Calculated properties

At the PBE level, Dy3Ni13B2 (P6/mmm) shows a lattice parameter a of 4.930 Å and a cell length c of 10.88 Å. As measured, Dy3Ni13B2 (P6/mmm) has a = 4.949 Å (298 K).

According to PBE0, Cs₂PbSnBr₆ (P4/mmm) (biaxially strained by -1.2% in the (110) plane) has a calculated min. direct gap of 2.359 eV.

According to PBE, Al4Sb3As (P-43m) has a formation energy per atom of -0.22 eV/atom.

At the optB86b-vdW level, CoNi₂ (Fm3̄m) shows a calculated energy gap of 0.00 eV.

According to EAM (force field), AuCu2 (P-3m1) (-2% uniaxial strain along [0001]) has a minimum optical phonon frequency ω_min at the Γ point (imaginary modes negative) of 85.69 cm⁻¹.

At the r²SCAN level, InAlPSb (P-4m2) (remark: without LO-TO splitting) shows a highest phonon wavenumber at q = 0 (without LO–TO splitting) of 380 cm⁻¹.

At the r²SCAN level, RbLi₂Sb (Fm3̄m) shows a crystallographic density Dx of 3.605 g cm⁻³, a mean nearest-neighbor separation of 3.210 Å, a lattice parameter a of 7.413 Å and a ⟨d⟩ from the Rb site to its 8 NNs of 3.210 Å.

At the MACE-MPA-0 (machine-learned potential) level, Ca₆GaN₅ (P6₃/mcm) (lattice fixed to that of Sr₆GaN₅) shows a C11 of 59.19 GPa, a C12 of 30.34 GPa, a C13 of -10.51 GPa, a C33 of 111.0 GPa and a C44 of 0.15 GPa.